C-type yttrium oxide, Al-on-Y substitution, charge -1, spin 1/2, on the Y site with 6 O at a mean 2.28 Å, about C1 symmetry, nucleus: Y with 6 O at 2.22 to 2.47 Å, 3.77 Å from the atom with the most spin; DD-PBE0 on HSE06 geometries (remark: hardly checked against measurements for such a metal; the orbital term is left out, and may be large; the isotropic part lacks core polarization); A$_{iso}$(⁸⁹Y): -49.5 MHz; anisotropic ⁸⁹Y hyperfine parameter b (A∥ = a + 2b): -4.37 MHz